Simulation summary

- β-Si3N4(0001) surface with 6.0 NH2 and 6.0 NH groups per nm², etch step (*N)2SiF2 + HF(g) + HF(g) → (*N)SiF3 + *NH + HF(g) (HF breaking the Si-N back bond, with a second HF as the proton's relay; once the site has reacted with 1 HF; the site also has a dative bond to *NH2), cell area 1.50 nm²: ωB97M-V//r2SCAN+rVV10 (remark: not checked against measurements; a proton is already shared or passed in the adsorbed state) initial-state coadsorption energy E_coads for both molecules (negative values indicate binding) -1.45 eV
- amorphous SiO2 surface with an OH density of 4.1 nm⁻², etch step (*O)2Si(OH)2 + HF(g) + HF(g) → (*O)2SiF(OH) + HF(g) + H2O(g) (HF replacing OH, with a second HF as the proton's relay), starting geometry around one Si atom: Si-O bonds of 1.60, 1.63, 1.64 and 1.64 Å, in a cell of 1.45 nm²: HSE06-D3(BJ)//r2SCAN+rVV10 (remark: not checked against measurements; one patch of a glass that a learned potential made; one site of one small amorphous model; the surface is metastable, as it has a lower form) initial-state coadsorption energy E_coads for both molecules (negative values indicate binding) -1.22 eV, energy of the separated products relative to the separated reactants -0.11 eV, E_rxn at the best site found, isolated reactants to isolated products -0.27 eV, reaction energy with products still adsorbed, relative to the separated reactants -0.94 eV, total desorption energy of both gaseous products 0.83 eV